First-principles data

When non-ferroelectric orthorhombic HfO2 with Pbcn symmetry (clamped to the polar phase's (001) plane at +2% biaxial strain, in its own lowest orientation) is calculated with PBEsol (remark: not checked against measurements), the relative energy with respect to the ferroelectric Pca2_1 film is 113.5 meV per formula unit.

When tetragonal ZrO2 (P42/nmc) (clamped to the polar phase's (001) plane at 0% biaxial strain, in its own lowest orientation) is calculated with RPA@r2SCAN on r2SCAN+rVV10 geometries (remark: the same calculation in r2SCAN+rVV10 missed its lab check), the relative energy with respect to the ferroelectric Pca2_1 film is 35.2 meV per formula unit.

When P42/nmc-phase ZrO2 whose cation sites are 3.12% Sr and whose O sites are 1.56% vacant, the vacancies compensating the dopant (clamped to the polar phase's (111) plane at -1% biaxial strain, in its own lowest orientation, one quasi-random Zr31SrO63 cell) is calculated with r²SCAN (remark: the same calculation in r2SCAN+rVV10 missed its lab check), the relative energy with respect to the ferroelectric Pca2_1 film is 14.7 meV per formula unit.

When polar orthorhombic ZrO2 (space group 29) with cation-site Gd at 6.25% and compensating O vacancies on 1.56% of the O sublattice (clamped to the polar phase's (001) plane at +2% biaxial strain, in its own lowest orientation, one quasi-random Zr30Gd2O63 cell) is calculated with r2SCAN+rVV10 (remark: not checked against measurements), the relative energy with respect to the ferroelectric Pca2_1 film is -14.1 meV per formula unit.

We ran r2SCAN+rVV10 on P21/c Hf0.5Zr0.5O2 with 3.12% of the cations replaced by Ca, charge-balanced by O vacancies at 1.56% site concentration (clamped to the polar phase's (001) plane at -3% biaxial strain, in its own lowest orientation, one quasi-random Zr16Hf15CaO63 cell) (remark: not checked against measurements) and found that its relative energy with respect to the ferroelectric Pca2_1 film is -20.5 meV per formula unit.

When antipolar orthorhombic (Pbca) HfO2 doped with 3.12 cat.% Sr, charge-compensated by oxygen vacancies on 1.56% of the O sites (clamped to the polar phase's (001) plane at +1% biaxial strain, in its own lowest orientation, one quasi-random Hf31SrO63 cell) is calculated with PBEsol (remark: not checked against measurements), the relative energy with respect to the ferroelectric Pca2_1 film is -20.9 meV per formula unit.

When antipolar orthorhombic (Pbca) HfO2 with Ce on 6.25% of the cation sites (clamped to the polar phase's (001) plane at -3% biaxial strain, in its own lowest orientation, one quasi-random Hf30Ce2O64 cell) is calculated with r²SCAN (remark: not checked against measurements), the relative energy with respect to the ferroelectric Pca2_1 film is -83.7 meV per formula unit.

We ran r²SCAN on antipolar orthorhombic (Pbca) HfO2 doped with 3.12 cat.% Ca, charge-compensated by oxygen vacancies on 1.56% of the O sites (clamped to the polar phase's (111) plane at -2% biaxial strain, in its own lowest orientation, one quasi-random Hf31CaO63 cell) (remark: not checked against measurements) and found that its relative energy with respect to the ferroelectric Pca2_1 film is -21.8 meV per formula unit.

We ran LDA on antipolar orthorhombic (Pbca) ZrO2 doped with 3.12 cat.% Mg, charge-compensated by oxygen vacancies on 1.56% of the O sites (clamped to the polar phase's (111) plane at -1% biaxial strain, in its own lowest orientation, one quasi-random Zr31MgO63 cell) (remark: not checked against measurements) and found that its relative energy with respect to the ferroelectric Pca2_1 film is -13.1 meV per formula unit.

We ran LDA on P21/c ZrO2 with 6.25% of the cations replaced by Sc, charge-balanced by O vacancies at 1.56% site concentration (clamped to the polar phase's (111) plane at +3% biaxial strain, in its own lowest orientation, one quasi-random Zr30Sc2O63 cell) (remark: not checked against measurements; the polar phase is strongly distorted) and found that its relative energy with respect to the ferroelectric Pca2_1 film is -38.4 meV per formula unit.

We ran r2SCAN+rVV10 on antipolar orthorhombic (Pbca) Hf0.5Zr0.5O2 doped with 6.25 cat.% La, charge-compensated by oxygen vacancies on 1.56% of the O sites (clamped to the polar phase's (001) plane at +2% biaxial strain, in its own lowest orientation, one quasi-random Hf15Zr15La2O63 cell) (remark: not checked against measurements) and found that its relative energy with respect to the ferroelectric Pca2_1 film is -19.0 meV per formula unit.

When antipolar orthorhombic (Pbca) Hf0.5Zr0.5O2 with Gd on 6.25% of the cation sites and compensating vacancies on 1.56% of the O sites (clamped to the polar phase's (111) plane at -2% biaxial strain, in its own lowest orientation, one quasi-random Hf15Zr15Gd2O63 cell) is calculated with LDA (remark: not checked against measurements), the relative energy with respect to the ferroelectric Pca2_1 film is -10.7 meV per formula unit.

When non-ferroelectric orthorhombic Hf0.5Zr0.5O2 with Pbcn symmetry (clamped to the polar phase's (001) plane at 0% biaxial strain, in its own lowest orientation, one quasi-random Hf16Zr16O64 cell) is calculated with PBEsol (remark: not checked against measurements), the relative energy with respect to the ferroelectric Pca2_1 film is 98.8 meV per formula unit.

We ran HSE06 on r2SCAN+rVV10 geometries on titanium-doped HfO2, antipolar orthorhombic phase (Pbca), dopant concentration 6.25% of cation sites (clamped to the polar phase's (001) plane at -1% biaxial strain, in its own lowest orientation, one quasi-random Hf30Ti2O64 cell) (remark: not checked against measurements) and found that its relative energy with respect to the ferroelectric Pca2_1 film is -19.4 meV per formula unit.

We ran LDA on P42/nmc-phase HfO2 whose cation sites are 3.12% Ba and whose O sites are 1.56% vacant, the vacancies compensating the dopant (clamped to the polar phase's (001) plane at -2% biaxial strain, in its own lowest orientation, one quasi-random Hf31BaO63 cell) (remark: the same calculation in r2SCAN+rVV10 missed its lab check; the tetragonal cell is distorted, and is tetragonal only on average) and found that its relative energy with respect to the ferroelectric Pca2_1 film is 44.1 meV per formula unit.

When polar orthorhombic HfO2 (space group 29) with cation-site Mg at 3.12% and compensating O vacancies on 1.56% of the O sublattice (clamped to the polar phase's (001) plane at -1% biaxial strain, in its own lowest orientation, one quasi-random Hf31MgO63 cell) is calculated with PBEsol (remark: not checked against measurements), the relative energy with respect to the ferroelectric Pca2_1 film is 0.0 meV per formula unit.